the gas-phase ligand exchange Ti(CH3)2Cp2 + SiH3N(CH3)2 → Ti(N(CH3)2)(CH3)Cp2 + SiH3CH3
functional: ωB97X-D3(BJ)
Ti-C distance (reacting bond in the first reactant): 2.14 Å
Ti-C Mayer bond order (reacting bond in the first reactant): 1.11
Hirshfeld charge on the Ti in the first reactant: 0.34 e
Si-N distance (reacting bond in the second reactant): 1.72 Å
Si-N Mayer bond order (reacting bond in the second reactant): 1.11
Hirshfeld charge on the Si in the second reactant: 0.34 e

α-Al2O3 (space group R-3c), Cl on O's site next to Ge on Al's site, charge +1, spin 1/2, about C1 symmetry, nucleus: Cl with 3 Al at 2.12 to 2.25 Å and 1 Ge at 2.38 Å, part of the defect, 2.38 Å from the atom with the most spin
functional: r2SCAN on HSE06 geometries
remark: this charge is never the stable one; the isotropic part lacks core polarization; in a test radical the isotropic part was over 25% off the all-electron value
isotropic ³⁵Cl hyperfine coupling a: 39.4 MHz
axial ³⁵Cl hyperfine coupling b (A∥ = a + 2b): 9.94 MHz

O vacancy close to the o-HfO2(100)/a-SiO2 heterointerface, depth 0.7 Å in o-HfO2 (from interface 1), 2-fold Hf-coordinated site
functional: r2SCAN meta-GGA
remark: one site in one model; a lower state of another sort isn't counted; the same calculation in HSE06 missed its lab check
transition level above valence band of orthorhombic HfO2 (+2/+1): 3.59 eV

β-Si3N4(0001) with NH2 and NH coverages of 6.0 and 6.0 nm⁻², loss peak (mostly the bend of NH bonded to two Si) in the infrared difference spectrum (after less before, reacting groups only, field normal to the surface, 20 cm-1 line width) of the step N-H* + HfBr4 → N-HfBr3* + HBr, cell covering 1.5 square nanometres
functional: r2SCAN+rVV10
remark: such values missed their lab check in r2SCAN+rVV10; the product may have lower forms
harmonic wavenumber: 1230 cm-1

dissociation step O2(a) → 2 O(a) over Ir(211) with a Cp ligand density of 1.6 nm⁻², 1.82 nm² of surface per periodic cell
functional: rev-vdW-DF2
remark: this method missed its lab check on clean surfaces' barriers; any barrier to entering the layer is left out
energy of the transition state relative to the gas-phase reactant: -2.60 eV

Ru substituting for Co at the coincidence interface of B20 CoSi(001) with Ti-terminated TiN(111), substituting on the most compressed Co site, one solute atom per 1.15 nm², matched at 6:15 surface cells, rotated by 0°, TiN strained by 1.5% and -2.4%
functional: r2SCAN meta-GGA
remark: not checked against measurements; an idealized interface, with no sites tried inside the TiN; r2SCAN probably overstates its magnetism; the host has moments that may be an artifact; the interface was relaxed in a higher electronic state
segregation energy from a substitutional site in bulk CoSi (negative if bound): 0.01 eV

monoclinic gallium sesquioxide, Ca–Zn complex (CaGa–ZnGa), ground-state structure at each charge state q
functional: HSE06 hybrid DFT
remark: the pair may not be bound; not checked against measurements
lowest principal value of the elastic dipole (positive if it expands the crystal) (charge -2, Fermi level at the valence band top): 17.2 eV
middle principal value of the elastic dipole (positive if it expands the crystal) (charge -2, Fermi level at the valence band top): 18.3 eV
highest principal value of the elastic dipole (positive if it expands the crystal) (charge -2, Fermi level at the valence band top): 20.7 eV

cubic gallium monoarsenide, interstitial Ta atom (Ta_i), charge +1, spin 1, about C3v symmetry, nucleus: As with 4 Ga at 2.38 to 2.46 Å, 5.08 Å from the atom with the most spin, mean of 3 alike
functional: r2SCAN on HSE06 geometries
remark: the isotropic part lacks core polarization; in a test radical the isotropic part was over 25% off the all-electron value
isotropic ⁷⁵As hyperfine coupling a: 24.3 MHz
axial ⁷⁵As hyperfine coupling b (A∥ = a + 2b): 1.33 MHz

clean InAs(110) surface, reaction H2S(g) → SH* + H* (dissociative adsorption; SH goes to the In atom and H to the As atom) at two bonded surface atoms (bare In and bare As), cell cross-section 1.57 nm² parallel to the surface
functional: r2SCAN+rVV10
length of the new S-In bond in the product: 2.43 Å
length of the new H-As bond in the product: 1.51 Å

reaction SiH3N(CH3)2* → N(CH3)2* + SiH3* on Si-terminated TaSi2(10-12) precovered with 3.9 N(CH3)2 per nm², 1.53 nm² of surface per periodic cell
functional: harmonic transition-state theory on optB88-vdW//rev-vdW-DF2
remark: the same calculation in rev-vdW-DF2 missed its lab check on clean surfaces' barriers; an adsorbed state may be short-lived; it may split as it lands; the barrier may be far too high, as the path may not begin at the reactant's lowest pose; the layer rearranges into a higher form than its reference, and a lower one may exist; a lower path, on which other bonds change too, may exist; may be too fast, as any rise to the separated fragments isn't counted
log10 of the forward rate constant in s⁻¹ (200 °C): -3.5
log10 of the forward rate constant in s⁻¹ (300 °C): -1.2
log10 of the forward rate constant in s⁻¹ (400 °C): 0.4

Re (rhenium) (space group P6_3/mmc), Ti substituting for Re at the I2 intrinsic stacking fault on (0001)
functional: PBEsol on r2SCAN geometries
remark: not checked against measurements
segregation energy (on the site nearest the fault plane, negative if bound): -0.454 eV

amorphous In-Zn-O with In:Zn = 1:5, O atom (bonded to 4 Zn; 2.75 Å from the defect) at an O vacancy (charge +2; the missing O was bonded to 2 In and 2 Zn; nearest metals Zn at 2.3 Å, Zn at 2.4 Å, In at 2.4 Å, In at 2.7 Å and Zn at 2.9 Å)
functional: HSE06 on r2SCAN geometries
remark: such values missed their lab check; a learned potential made the glass
quadrupole coupling C_Q of ¹⁷O: 2.49 MHz

3C-gallium monophosphide, vanadium incorporated on the Ga sublattice, spin-polarized, total moment 2 μB at charge state 0 and 3 μB at charge state -1
functional: r2SCAN meta-GGA
remark: such values missed their lab check
emission width at 0 K (electron capture at charge 0): 0.14 eV
emission width at 0 K (hole capture at charge -1): 0.15 eV

reactant complex of the gas-phase abstraction MoHCp(CO)3 + Cl → MoCp(CO)3 + HCl, calculated as a doublet
functional: ωB97X-D3(BJ)
entropy at 298 K and 1 bar relative to the separated reactants: -106.4 J/(mol K)
Mo-Cl distance (additional bond between the two reactants): 2.69 Å
Mo-Cl Mayer bond order (additional bond between the two reactants): 0.76
total Hirshfeld charge on the first reactant's atoms: 0.41 e
net spin population on the first reactant's atoms: 0.81

Si3Ge (P-4m2) with a substitutional Tl concentration of 3.8×10²⁰/cm³ (3.12% of Ge lattice sites), ordered alloy, neutral dopants in a periodic supercell, undoped r2SCAN lattice parameters, without SOC
functional: LAK on r2SCAN geometries
remark: not checked against measurements; the mass is rough, as the band is strongly mixed
band velocity relative to the undoped band's (corrected for the array's band folding, at the Fermi surface): 0.88

near-interface V_Ge in a SiO2/Si0.75Ge0.25(110) stack (Si0.75Ge0.25 strained to the Si lattice), in Si0.75Ge0.25, 2.8 Å from interface 1, bonded to 4 Si atoms
functional: HSE06 hybrid DFT
remark: one site in one model
net spin moment (charge state -2): 0.00 μB
shortest distance across the vacancy, Si-Si (charge state -2): 2.73 Å

TaBr4F + HF → TaBr3F2 + HBr protolysis transition state in the gas phase, on the singlet surface
functional: ωB97X-D3(BJ)
Ta-Br distance (breaking bond): 2.75 Å
Ta-Br Mayer bond order (breaking bond): 0.54
H-F distance (breaking bond): 1.24 Å
H-F Mayer bond order (breaking bond): 0.34
Ta-F distance (forming bond): 2.07 Å
Ta-F Mayer bond order (forming bond): 0.58

C (space group Fd-3m), Au on C's site, charge +1, spin 1, about C3v symmetry, nucleus: C with 3 C at 1.49 to 1.51 Å and 1 Au at 1.90 Å, 1.9 Å from the atom with the most spin, mean of 3 alike
functional: r2SCAN on HSE06 geometries
net spin on the atom (in its Voronoi cell): 0.347 electrons

γ-InSe (R3m) with 2 % of the Se atoms substituted by As, i.e. 3.4×10²⁰ As per cm³, bulk layered crystal, periodic array of neutral dopants, site beside 3 In (in its layer's lower half, along z), at the undoped r2SCAN+rVV10 lattice, site symmetry 3m
functional: r2SCAN+rVV10
remark: not checked against measurements; another form is close in energy, and other methods may prefer it
mean nearest-neighbor distance of As: 2.594 Å
displacement of As from the lattice site: 0.16 Å
mean nearest-neighbor distance of the replaced atom in the undoped host: 2.645 Å
mean linear lattice strain if the cell were freed: -0.089 %
lattice strain along c if the cell were freed: -0.730 %
lattice strain perpendicular to c if the cell were freed: 0.231 %

amorphous Ga-Zn-O with Ga:Zn = 1:2, Zn atom (bonded to 4 O; 3.72 Å from the defect) (the lower in shift of 2 such) at interstitial H (charge -1; as a hydroxyl; nearest metals Ga at 2.3 Å, Ga at 2.5 Å, Ga at 2.5 Å, Zn at 3.0 Å and Zn at 3.5 Å)
functional: r2SCAN meta-GGA
remark: not checked against measurements; a learned potential made the glass; metals trap two of the electrons, and in HSE06 such forms are almost never as stable as charge +1; without the cell's charged background, about 0.2 eV higher per unit of positive charge; with the core hole its sign may differ
initial-state Zn 1s binding-energy shift (relative to its element's mean in the defect-free film): -0.62 eV
initial-state Zn 1s binding-energy shift (relative to the same atom without the defect): -0.16 eV

[Ba(C5H7O2)(OH)(H2O)7] (solvent: water), distorted bicapped square antiprismatic, singlet, ligand bound by 2 carbonyl O; ligand, in any protonation state: acetylacetonate
functional: B3LYP-D4/C-PCM with no outer waters
highest harmonic wavenumber: 3828 cm-1

monoclinic hafnium(IV) oxide (space group P2_1/c), Mg–Ti complex (MgHf–TiHf), net magnetization 0 μB (q = 0), 1 μB (q = -1), metastable geometry for q = -1
functional: r2SCAN meta-GGA
remark: one charge is never the lowest (negative U)
mass-weighted displacement ΔQ between the charge states (0/-1): 6.14 amu^½ Å
largest displacement of an atom between the charge states (0/-1): 1.07 Å

zinc-blende cadmium(II) telluride, Pd incorporated on the Cd sublattice (PdCd), optimal growth conditions for doping, Pd at -0.45 eV and Cd at -0.74 eV on a chemical-potential scale where the pure elements are 0
functional: r2SCAN+rVV10 with HSE06 band edges
remark: the defect may not keep this charge in a larger cell; not checked against measurements
formation energy with Fermi level at valence band top (charge +2): 1.85 eV

hydroxylated monoclinic ZrO2(-111) surface (4.5 bridging OH/nm²), N atom (bonded to 2 C and Si) of intact adsorbed SiH(NMe2)3, adsorbed at a surface density of 0.75 × 10¹⁴ per cm²
functional: HSE06 ΔSCF on r2SCAN+rVV10 geometries
remark: its lab check passed, but had no case like this; a bond of the surface opens
core-level N 1s binding energy (from the vacuum level of the adsorbate-free surface, calibrated to one measured line): 403.87 eV

amorphous Ga-Zn-O with Ga:Zn = 5:1, O atom (bonded to 2 Ga and 1 Zn at 1.86 to 1.95 Å), melt-quench model no. 3, without defects
functional: r2SCAN with semicore states
remark: such values missed their lab check; a learned potential made the glass
quadrupole coupling C_Q of ¹⁷O: 3.59 MHz

SiO2 on the polar faces of 4H-SiC (model 2), C atom (bonded to 1 C at 1.68 Å and 4 Si at 1.79 to 1.92 Å; 2.0 Å from the defect's centre; 1.5 Å into the 4H-SiC from the interface at the Si face (0001) of 4H-SiC) at a C dangling bond (backed by three Si, a C adatom over a second-layer C) with added H (charge +2; 0.5 Å into the amorphous SiO2 from the interface at the Si face (0001) of 4H-SiC) in a stack
functional: r2SCAN ΔSCF on HSE06 geometries
remark: atoms' shifts narrowly missed their lab check; one small model of the interface; the defect has rebonded away from its first site
core-level C 1s binding-energy shift (relative to the same atom without the defect): 3.42 eV

ordered AlSb0.5As0.5 (space group P-4m2), Re incorporated on the Al sublattice (ReAl), ordered alloy
functional: r2SCAN+rVV10 with HSE06 band edges
remark: such peaks were too low in GaN
emission peak if radiative (electron capture at charge +1): 0.69 eV

bare AlN(10-10) surface, C atom (bonded to 3 H and Si; one of 6 alike) of intact adsorbed SiMe3(NHSiMe3), adsorbed at a surface density of 0.59 × 10¹⁴ per cm²
functional: PBEsol ΔSCF on r2SCAN+rVV10 geometries
remark: its lab check passed, but had no case like this; at best metastable, as a reacted form is lower
core-level C 1s binding energy (from the vacuum level of the adsorbate-free surface, calibrated to one measured line): 290.15 eV

bixbyite yttrium sesquioxide, migration of the Cl_O–V_O pair, path: the lowest for long-range travel, charge +1
functional: HSE06 hybrid DFT
remark: a change of spin could lower the barrier; not checked against measurements
migration barrier: 2.19 eV

antipolar Pbca phase of HfO2 with Er substituted on 6.25% of the cation sites and 1.56% of the O sites vacant for charge compensation, epitaxial constraint: polar phase (111), biaxial strain 0%, orientation of lowest energy for this phase, 1 SQS, Hf30Er2O63
functional: HSE06 on r2SCAN+rVV10 geometries
remark: not checked against measurements
energy relative to the polar Pca21 film: -10.3 meV per formula unit

amorphous In-Ga-Zn oxide (In:Ga:Zn = 2:3:1), Ga atom (bonded to 4 O; 2.68 Å from the defect) at interstitial H (charge -1; as H on metal; nearest metals In at 1.8 Å, In at 2.1 Å, Ga at 2.7 Å, Ga at 2.8 Å and In at 3.2 Å)
functional: LAK on r2SCAN geometries
remark: such values missed their lab check; a learned potential made the glass; the structure isn't a minimum in HSE06; usually not the lowest form at this charge; includes a lasting rearrangement of the glass
quadrupole coupling C_Q of ⁷¹Ga: -12.0 MHz

gaseous RhH(C2H4)2(acac)(SH), acac: acetylacetonate
functional: ωB97X-D3(BJ)
dipole moment: 4.20 D